DFT results

r2SCAN ΔSCF on HSE06 geometries run on amorphous La2O3 on an amorphous SiO2 substrate, O atom (bonded to 4 La at 2.23 to 2.73 Å; 1.6 Å into the amorphous La2O3 from the interface) in a stack (remark: atoms' shifts narrowly missed their lab check; one small model of the interface) finished: core-level O 1s binding-energy shift (relative to the mean line inside the amorphous La2O3) = 0.46 eV
HSE06 ΔSCF on r2SCAN geometries run on amorphous InGaZnO4 (cooled at 3 K/ps), O atom (neighbours Ga at 1.90 Å (which has 4 O), Ga at 1.98 Å (5 O), In at 2.20 Å (5 O), In at 2.23 Å (5 O); 2.24 Å from the defect) at an O vacancy (charge +2; the missing O was bonded to 3 In; nearest metals In at 1.9 Å, In at 2.3 Å, In at 2.3 Å, Ga at 3.0 Å and Ga at 3.5 Å) (remark: not checked against measurements; a learned potential made the glass; without the cell's charged background, about 0.2 eV higher per unit of positive charge) finished: core-level O 1s binding-energy shift (relative to its element's mean in the defect-free film) = 0.91 eV
PBEsol ΔSCF on r2SCAN geometries run on monoclinic HfO2(010) between TiN(001) electrodes with 3.7 more O per nm², O atom (bonded to 2 Hf at 2.08 to 2.14 Å and 1 Ti at 2.08 Å; 2.5 Å from the defect's centre; 2.0 Å into the monoclinic HfO2(010) from the electrode's outer plane) at an O vacancy (2.0 Å into the monoclinic HfO2(010) from the electrode's outer plane) in a stack (remark: atoms' shifts narrowly missed their lab check; one small model of the interface; a lower structure may be missing; the shift's zero is unsure by a few tenths of an eV) finished: core-level O 1s binding-energy shift (relative to the mean line 3 to 5.5 Å from the metal in the monoclinic HfO2(010) without the defect) = -0.43 eV, initial-state part of the O 1s shift (relative to the mean line 3 to 5.5 Å from the metal in the monoclinic HfO2(010) without the defect) = 0.16 eV, final-state (screening) part of the O 1s shift (relative to the mean line 3 to 5.5 Å from the metal in the monoclinic HfO2(010) without the defect) = -0.59 eV
PBEsol ΔSCF on r2SCAN+rVV10 geometries run on Ru(0001), with a quarter layer of O in hcp hollows (2×2), O atom (bonded to Ru, and to 3 Ru of the surface; one of 2 alike) of intact adsorbed RuO4, coverage 0.99 per nm² (remark: not checked against measurements; partly dissociated, with a bond stretched by over 18%; at best metastable, as a reacted form is lower) finished: core-level O 1s binding-energy shift (relative to O bonded to Ru in gaseous RuO4, after adding the adsorbate-free surface's work function) = -3.44 eV